formula & symmetry & functional & result \\
\hline
C24H30B2N2O2 & P-1 & r2SCAN+rVV10 shifted to the HSE06 gap & refractive index in the long-wavelength limit 1.85; high-frequency relative permittivity 3.43; 589 nm refractive index 2.03; Δn (long-wavelength limit) 0.492; optical anisotropy Δn (589 nm) 0.806; lowest photon energy with direct absorption coefficient α_dir ≥ 1 μm⁻¹ 2.41 eV \\
Cl8NaSbSn2 & P2/m & r2SCAN+rVV10 shifted to the HSE06 gap & refractive index in the long-wavelength limit 2.13; high-frequency relative permittivity 4.52; 589 nm refractive index 2.27; Δn (long-wavelength limit) 0.048; optical anisotropy Δn (589 nm) 0.098; Vd 9.1 \\
CuKS4Y2 & Cmcm & r2SCAN shifted to the HSE06 gap & refractive index in the long-wavelength limit 2.35; high-frequency relative permittivity 5.52; 589 nm refractive index 2.50; Δn (long-wavelength limit) 0.128; optical anisotropy Δn (589 nm) 0.158; lowest photon energy with direct absorption coefficient α_dir ≥ 1 μm⁻¹ 2.33 eV \\
LiTl2GaF6 & Fm-3m & r2SCAN shifted to the HSE06 gap & refractive index in the long-wavelength limit 1.78; high-frequency relative permittivity 3.15; 589 nm refractive index 1.81; Vd 34; lowest photon energy with direct absorption coefficient α_dir ≥ 1 μm⁻¹ 5.38 eV; calculated absorption onset energy minus bandgap 0.03 eV \\
MoSeTe3W & P3m1 & r2SCAN+rVV10 shifted to the HSE06 gap & refractive index in the long-wavelength limit 3.82; high-frequency relative permittivity 14.6; 589 nm refractive index 4.52; Δn (long-wavelength limit) 0.784; optical anisotropy Δn (589 nm) 1.016; lowest photon energy with direct absorption coefficient α_dir ≥ 1 μm⁻¹ 1.40 eV \\
Cl6NaNb & P21/c & r2SCAN+rVV10 shifted to the HSE06 gap & refractive index in the long-wavelength limit 2.02; high-frequency relative permittivity 4.08; 589 nm refractive index 2.14; Δn (long-wavelength limit) 0.043; optical anisotropy Δn (589 nm) 0.060; Vd 11 \\
H5OsPr & Cmcm & r2SCAN shifted to the HSE06 gap & refractive index in the long-wavelength limit 2.68; high-frequency relative permittivity 7.19; 589 nm refractive index 2.93; Δn (long-wavelength limit) 0.249; optical anisotropy Δn (589 nm) 0.511; lowest photon energy with direct absorption coefficient α_dir ≥ 1 μm⁻¹ 2.54 eV \\
Bi4P6Se18 & P-1 & r2SCAN+rVV10 shifted to the HSE06 gap & refractive index in the long-wavelength limit 3.10; high-frequency relative permittivity 9.64; 589 nm refractive index 3.67; Δn (long-wavelength limit) 0.080; optical anisotropy Δn (589 nm) 0.159; lowest photon energy with direct absorption coefficient α_dir ≥ 1 μm⁻¹ 2.23 eV \\